r2SCAN+rVV10 predicts that a surface Si atom (bonded to H, O and 2 C, and to B of the adsorbate; 1.5 Å below the adsorbate-free surface's top heavy atom) beside reacted BH3 (turned into CH6B (with CH3 from the slab, on Si)) on SiO₂(101) (α-cristobalite, OSiMe3: 2.4 nm⁻², OH: 2.4 nm⁻²) (surface concentration Γ = 0.61 nm⁻²) (remark: one of several forms of this termination; other products may be lower) has an internuclear distance of the silicon-hydrogen bond of 1.63 Å, an internuclear distance of the silicon-oxygen bond of 1.67 Å, an internuclear distance of the silicon-carbon bond of 1.85 Å and a Si–B(ads) bond length of 2.27 Å.

r2SCAN+rVV10 gives a surface Si atom (bonded to H and 3 Si, and to Cu of the adsorbate; level with the adsorbate-free surface's top heavy atom) beside the adsorbed product of the step Si-H* + Cu(hfac)2 → Si-Cu(hfac)* + Hhfac on Si(100)-(2×1), with one H on each dimer atom (coverage 0.85 per nm²) (remark: the product may have lower forms) an internuclear distance of the silicon-hydrogen bond of 1.50 Å, a smallest bonded Si–Si distance of 2.35 Å, a d_max(Si–Si) of 2.40 Å and a Si–Cu(ads) bond length of 2.64 Å.